DFT results

When the sodium barium protactinium sulfide Na2Ba3PaS6 [C2/m, monoclinic] is calculated with r2SCAN+rVV10, the saturation magnetization is 0.035 T.

When Rh4PtIn5 intermetallic [P4/mmm, tetragonal] is calculated with r²SCAN, the volume per atom is 17 Å³ per atom.

When La2AgAu intermetallic [Pmc2_1, orthorhombic] is calculated with r²SCAN, the average volume of lanthanum atoms by Bader partitioning is 25.4 Å3, the average volume of silver atoms by Bader partitioning is 29.3 Å3 and the average volume of gold atoms by Bader partitioning is 32.3 Å3.

When the rubidium chromium fluoride RbCrF6 [R-3, rhombohedral] is calculated with r2SCAN+U, the average volume of rubidium atoms by Bader partitioning is 25.0 Å3, the average volume of chromium atoms by Bader partitioning is 5.7 Å3 and the average volume of fluorine atoms by Bader partitioning is 14.8 Å3.

We ran r²SCAN on Pd4Pt4Zn intermetallic [I4/mmm, tetragonal] and found that its ε_1 at 633 nm is -16 and its dielectric loss factor ε″ at 633 nm wavelength is 21.

We ran r²SCAN on BaSbTeO6 [P312, trigonal] and found that its DOS at E_F with SOC is 0.32 per eV per atom.

When the silver gold phosphide AgAuP3 [C2/m, monoclinic] is calculated with r²SCAN, the electron effective mass at 2° from [101] is 0.094 mₑ, the electron effective mass at 10° from [10−1] is 0.50 mₑ and the effective mass of electrons along the crystallographic b axis is 0.97 mₑ.

When Y5Rh2Ag intermetallic [I4/mcm, tetragonal] is calculated with r²SCAN, the compression modulus is 65 GPa.

We ran r²SCAN on D022 HfAl3 [I4/mmm] and found that its lightness (L*) is 78, its CIE a* is -3, its b* is -4 and its CIE 1976 a,b chroma is 5.

When the americium niobium oxide Am2Nb2O7 [Cmc2_1, orthorhombic] is calculated with r²SCAN, the average volume of americium atoms by Bader partitioning is 19.4 Å3, the average volume of niobium atoms by Bader partitioning is 9.3 Å3 and the average volume of oxygen atoms by Bader partitioning is 13.3 Å3.

When Ca2TeO5 [C2/c] is calculated with r²SCAN, the hole mass 3° off the ab-plane normal is 3.2 mₑ, the hole eff. mass (3° from a) is 5.1 mₑ and the hole effective mass along b is 15 mₑ.

When SbTeSe3 [P2_1/m, monoclinic] is calculated with r2SCAN+rVV10, the spectral reflectance R(λ) at 450 nm is 48 %, the spectral reflectance R(λ) at 550 nm is 42 %, the spectral reflectance R(λ) at 633 nm is 40 % and the spectral reflectance R(λ) at 650 nm is 39 %.

We ran r²SCAN on TiZn5 intermetallic [Immm, orthorhombic] and found that its Ti-site V_zz is -2.60 ×10²¹ V/m², its asymmetry parameter of the electric field gradient at Ti is 0.64, its Ti quadrupolar coupling magnitude is 15.5 MHz and its highest NQR transition frequency for Ti is 3.18 MHz.

We ran r²SCAN on Hf2Ag3Au intermetallic [P4mm, tetragonal] and found that its plasma frequency ω_p is 2.77 eV, its square root of the mean-square Fermi velocity is 4.10 ×10⁵ m/s, its λ × ρ_0 is 29.2 ×10⁻¹⁶ Ω m², its minimum plasma frequency is 1.69 eV, its largest principal value of ω_p is 3.18 eV and its resistivity scaling figure of merit ρλ for the best axis is 22.9 ×10⁻¹⁶ Ω m².

When the cesium gold fluoride Cs3AuF6 [P4/mnc, tetragonal] is calculated with r²SCAN, the ΔE(VB1–VB2) is 0.00 eV.

We ran r2SCAN+rVV10 on Ba2Pd4GeBi3 [P-4m2, tetragonal] and found that its calculated density is 9.39 g/cm^3.

We ran r²SCAN on YCo2SiB [I4mm, tetragonal] and found that its ρλ along the worst axis is 17.7 ×10⁻¹⁶ Ω m².

We ran r²SCAN on the radium niobium oxide RaNbO3 [Pm-3m, cubic] and found that its average volume of radium atoms by Bader partitioning is 23.5 Å3, its average volume of niobium atoms by Bader partitioning is 10.2 Å3 and its average volume of oxygen atoms by Bader partitioning is 12.5 Å3.

When TlAc(BO3)2 [C2/c, monoclinic] is calculated with r²SCAN, the computed energy gap is 1.6 eV.

We ran r²SCAN on FeAgSn4 [I4/mcm] and found that its C11 is 120 GPa, its C12 is 30.9 GPa, its C13 is 40.1 GPa, its C33 is 108 GPa, its C44 is 13.3 GPa and its C66 is 36.3 GPa.

We ran r2SCAN+U on the strontium molybdenum fluoride SrMoF5 [C2/c, monoclinic] and found that its C46 is -8.7 GPa.

When Zr2RhGa3 intermetallic [Cm, monoclinic] is calculated with r²SCAN, the mean ε2 over 800–2500 nm (interband only, no Drude term) is 36.

When Ca2Rh3As4 [Fmmm] is calculated with r²SCAN, the formation enthalpy is -0.8 eV atom⁻¹.

When Ba3PN [P6_3/mmc, hexagonal] is calculated with r2SCAN+rVV10, the Ba-site V_zz is -7.07 ×10²¹ V/m², the asymmetry parameter of the electric field gradient at Ba is 0.40, the Ba quadrupolar coupling magnitude is 40.3 MHz, the highest NQR transition frequency for Ba is 20.7 MHz, the P-site V_zz is 1.29 ×10²¹ V/m² and the asymmetry parameter of the electric field gradient at P is 0.00.

We ran r²SCAN on the titanium palladium antimonide TiPd8Sb2 [C2/m, monoclinic] and found that its number of 3d electrons per titanium atom in filled states is 2.6, its normalized first moment of the occupied Ti 3d projected density of states about E_F is -2.49 eV, its number of 4d electrons per palladium atom in filled states is 9.3, its normalized first moment of the occupied Pd 4d projected density of states about E_F is -3.04 eV, its number of 5s electrons per antimony atom in filled states is 1.6 and its normalized first moment of the occupied Sb 5s projected density of states about E_F is -10.02 eV.

When CrRh4CuIn2 intermetallic [P4/mmm, tetragonal] is calculated with r²SCAN, the DOS at the Fermi level is 0.53 per eV per atom.

When the thallium zinc bromide Tl2ZnBr4 [P2_1/m, monoclinic] is calculated with r2SCAN shifted to the HSE06 gap with spin–orbit coupling, the direct optical absorption onset E_onset at 1 μm⁻¹ is 3.84 eV, the computed absorption threshold measured from the band-gap energy is 0.07 eV, the direct optical absorption onset E_onset at 10 μm⁻¹ is 4.25 eV, the 589 nm absorption coefficient due to k-conserving transitions is 0.00 per μm and the η_max of an ideal 0.5 μm thick solar cell (direct transitions only) is 0.2 %.

When CoNi7 [P-6m2] is calculated with r²SCAN, the spectral reflectance R(λ) at 450 nm is 67 %, the spectral reflectance R(λ) at 550 nm is 71 %, the spectral reflectance R(λ) at 633 nm is 72 % and the spectral reflectance R(λ) at 650 nm is 72 %.

We ran r²SCAN on SrAgPoF [P4/nmm, tetragonal] and found that its m_e* in the ab plane is 0.15 mₑ and its m_e* along c is 0.26 mₑ.

We ran r2SCAN+rVV10 on the rubidium lithium silver chloride RbLiAg2Cl4 [I222, orthorhombic] and found that its computed energy gap is 2.0 eV.

When CaYAgAl [F-43m] is calculated with r²SCAN, the computed energy gap is 0.0 eV.

We ran r²SCAN on the strontium calcium silicide SrCaSi [P-62m, hexagonal] and found that its ε_1 at 633 nm is 8.3 and its dielectric loss factor ε″ at 633 nm wavelength is 23.